DFT results

Compound; Symmetry; Functional; Enthalpy of formation [eV per atom]
monoclinic CrTi2F9 (chromium titanium fluoride); C2; r2SCAN+U; -3.46